Calculated properties

We ran rev-vdW-DF2 on Ge in place of one Si atom 5.1 Å below the Si-terminated PtSi(011) surface (axes b < a < c) and found that its height h of Ge above the top atoms of the bare surface is -5.06 Å, its off-centre displacement of the germanium atom is 0.03 Å, its minimum Ge–Pt interatomic distance is 2.52 Å, its minimum Ge–Si interatomic distance is 2.93 Å, its q_Bader(Ge) is 0.58 e and its maximum relaxation distance of any host atom is 0.09 Å. When Ge in place of one W atom 4.4 Å below the W(110) surface is calculated with rev-vdW-DF2, the height h of Ge above the top atoms of the bare surface is -4.47 Å, the off-centre displacement of the germanium atom is 0.05 Å, the minimum Ge–W interatomic distance is 2.73 Å, the q_Bader(Ge) is -0.32 e and the maximum relaxation distance of any host atom is 0.03 Å. We ran rev-vdW-DF2 on the Ge_Al defect 4.9 Å beneath the Al/Sc-terminated (111) surface of Al3Sc and found that its height h of Ge above the top atoms of the bare surface is -4.93 Å, its off-centre displacement of the germanium atom is 0.01 Å, its minimum Ge–Sc interatomic distance is 2.80 Å, its minimum Ge–Al interatomic distance is 2.92 Å, its q_Bader(Ge) is -1.28 e and its maximum relaxation distance of any host atom is 0.08 Å. When a single germanium solute atom on a substitutional site 1.2 Å below the (110) surface of rhodium is calculated with rev-vdW-DF2, the height h of Ge above the top atoms of the bare surface is -1.11 Å, the off-centre displacement of the germanium atom is 0.10 Å, the minimum Ge–Rh interatomic distance is 2.55 Å, the q_Bader(Ge) is 0.51 e and the maximum relaxation distance of any host atom is 0.05 Å.